Computed values

Q: What does HSE06 hybrid DFT give for the (010) surface of Cd2ZnSeTe2 [Cm] (6.6 Å film)?
A: The nearest-neighbor distance averaged over all atoms is 2.573 Å, the slab thickness between the outermost nuclei is 4.940 Å and the separation of the closest pair of atoms is 2.391 Å.

Task: estimate the r2SCAN meta-GGA result for a (100)-oriented orthorhombic Zn2PdCaGe surface [Imm2, #44] (8.3 Å film).
Answer: nearest-neighbor distance averaged over all atoms 2.573 Å, slab thickness between the outermost nuclei 7.036 Å and separation of the closest pair of atoms 2.362 Å

Q: What does r2SCAN meta-GGA give for a (11-20)-oriented rhombohedral Pt6Ba2SiAs surface [R-3m, #166] (10.0 Å film)?
A: The nearest-neighbor distance averaged over all atoms is 2.573 Å, the slab thickness between the outermost nuclei is 9.146 Å and the separation of the closest pair of atoms is 2.397 Å.

Task: estimate the r2SCAN meta-GGA result for a (100)-oriented tetragonal Pt2FeTi surface [I4/mmm, #139] (3.8 Å film) (remark: doubtful).
Answer: nearest-neighbor distance averaged over all atoms 2.661 Å, slab thickness between the outermost nuclei 1.878 Å and separation of the closest pair of atoms 2.661 Å